Simulation summary

Within LDA, VNb4RuN6 (P3m1, no. 156) is found to have a density of states within about 0.4 eV of the Fermi level of 0.539 states/eV per atom.
HfZrTi2W8 (P3m1) was studied in LDA, where its density of states within about 0.4 eV of the Fermi level equals 0.601 states/eV per atom.
Within PBE, Cu2GeTe3 (Cc, no. 9) is found to have a density of states within about 0.4 eV of the Fermi level of 0.321 states/eV per atom.
Within PBE, Mn3S4 (Fd-3m) (+2.4% biaxial strain in the (111) plane) is found to have a density of states within about 0.4 eV of the Fermi level of 0.593 states/eV per atom, a spin polarisation near the Fermi level of 62.22 % and a largest spin moment on one atom of 3.775 μB.
Al4In2N3Sb3 (P3m1, no. 156) (pressurized to 2 GPa) was studied in rVV10+SOC, where its density of states within about 0.4 eV of the Fermi level equals 0.288 states/eV per atom.
HfTi3Si8 (Amm2) (-1% biaxial strain in the (100) plane) was studied in PBE, where its density of states within about 0.4 eV of the Fermi level equals 0.281 states/eV per atom, its energy relative to the unstrained cell equals 2.499 meV/atom and its mean in-plane stress, positive in tension equals -2.606 GPa.
Within PBE, Sn3Sb2Te6 (C2/m, no. 12) is found to have a density of states within about 0.4 eV of the Fermi level of 0.342 states/eV per atom.
Within optB86b-vdW, ordered CsAg4Te1.5Se1.5 (Pmm2, no. 25) is found to have a density of states within about 0.4 eV of the Fermi level of 0.372 states/eV per atom.